Computed values

HSE06 hybrid DFT gives tetragonal zircon BVO (I4_1/amd, no. 141) a computed min. direct gap of 3.68 eV. HSE06 hybrid DFT predicts that SnO(SO4) (C2/c, no. 15) has a computed energy band gap of 4.9 eV. HSE06 hybrid DFT predicts that pseudobrookite-type aluminium titanate has a total (electronic + ionic) dielectric constant of 14. r2SCAN meta-GGA predicts that Nd5Pt2Bi (I4/mcm, no. 140) (remark: 4f moments left out) has a magnetization M of 0.0 μ_B/atom. r2SCAN+rVV10 predicts that Al2SiS (I-42d, no. 122) has a formation energy per atom of -0.4 eV atom⁻¹. r2SCAN+rVV10 predicts that Cd12Zn3SiSe16 (I-43m) has a volume per atom of 27 Å³/atom. r2SCAN meta-GGA predicts that a neutral nitrogen vacancy in ZnBeSi2N4 (Pc, no. 7) has a change in total cell magnetization due to one vacancy of 1 μ_B. r2SCAN meta-GGA predicts that Sc3In5O12 (Ia-3d, no. 230) has a volume per atom of 13 Å³/atom.